Computed values

Task: estimate the harmonic transition-state theory on optB88-vdW//rev-vdW-DF2 result for the surface reaction RhCl(PF₃)₂_ads → Rh(PF₃)₂_ads + Cl_ads on Rh(111) with 6.4 × 10¹⁴ cm⁻² of preadsorbed Cl (slab cell with a surface area of 1.57 nm²) (remark: the same calculation in rev-vdW-DF2 missed its lab check on clean surfaces' barriers; any barrier to entering the layer is left out; may be too fast, as any rise to the separated fragments isn't counted).
Answer: log₁₀ of the reaction probability per gas-surface collision at 300 °C, without blocking by the layer 0.0

Q: What does harmonic transition-state theory on rev-vdW-DF2 give for the dissociation of adsorbed MoOCl₄ into adsorbed MoCl₄ and O on C₂H₅-precovered Mo(110) (3.6 C₂H₅ per nm²) (slab cell with a surface area of 1.12 nm²) (remark: this method missed its lab check on clean surfaces' barriers; the barrier may be too high, as the path starts above the reactants' lowest state; the layer rearranges into a higher form than its reference, and a lower one may exist; may be too fast, as any rise to the separated fragments isn't counted)?
A: The log₁₀ of the reaction probability per gas-surface collision at 300 °C, without blocking by the layer is 0.0.

Task: estimate the harmonic transition-state theory on RPBE//rev-vdW-DF2 result for the reaction Ru(Me-amd)2(CO)2* → Ru(Me-amd)(CO)2* + Me-amd* on Ru(0001) precovered with 10.1 H per nm² (1.59 nm² cell, Me-amd: N,N'-dimethylacetamidinate) (remark: the search may have missed a lower arrangement of the layer; DFT didn't follow the whole path; may be too fast, as any rise to the separated fragments isn't counted).
Answer: log₁₀ of the reaction probability per gas-surface collision at 300 °C, without blocking by the layer -17.3

Task: estimate the harmonic transition-state theory on rev-vdW-DF2 result for H loss from Si₂H₆* to give SiH₃SiH₂* and H* on the Si-terminated (112) facet of tetragonal-phase MoSi₂ already carrying 19.4 Mo adatoms per nm² (slab cell with a surface area of 1.24 nm²) (remark: this method missed its lab check on clean surfaces' barriers; the surface itself rearranges; the layer rearranges into a lower form than its reference; only an estimate, as no saddle converged).
Answer: log10 of the reactive uptake coefficient per gas-surface collision at T = 300 °C 0.0

Task: estimate the harmonic transition-state theory on RPBE//rev-vdW-DF2 result for the elementary step SiCl₂* → SiCl* + Cl* on the Si termination of C54-TiSi₂(111) at 17.6 nm⁻² Si precoverage (slab cell with a surface area of 1.36 nm²) (remark: the layer has a lower arrangement that the search missed; the surface itself rearranges; the layer rearranges into a lower form than its reference; the search may have missed a lower arrangement of the layer).
Answer: log10 of the reactive uptake coefficient per gas-surface collision at T = 300 °C 0.0

Q: What does harmonic transition-state theory on optB88-vdW//rev-vdW-DF2 give for *AlH₂Cl → *AlH₂ + *Cl on the Al/Ir-terminated IrAl(110) facet (remark: the same calculation in rev-vdW-DF2 missed its lab check on barriers)?
A: The log10 of the reactive uptake coefficient per gas-surface collision at T = 300 °C is 0.0.

Q: What does harmonic transition-state theory on RPBE//rev-vdW-DF2 give for the surface reaction H₂O_ads → OH_ads + H_ads on Ir(111) with 13.6 × 10¹⁴ cm⁻² of preadsorbed F (slab cell with a surface area of 1.03 nm²) (remark: any barrier to entering the layer is left out)?
A: The log₁₀ of the reaction probability per gas-surface collision at 300 °C, without blocking by the layer is -9.4.

Task: estimate the harmonic transition-state theory on RPBE//rev-vdW-DF2 result for the reaction HCl* → Cl* + H* on Al-terminated θ-CuAl2(001) precovered with 9.6 Cl per nm² (1.46 nm² cell) (remark: the layer has a lower arrangement that the search missed; the surface itself rearranges; may include a further rebuilding of the surface; any barrier to entering the layer is left out).
Answer: log₁₀ of the reaction probability per gas-surface collision at 300 °C, without blocking by the layer -10.7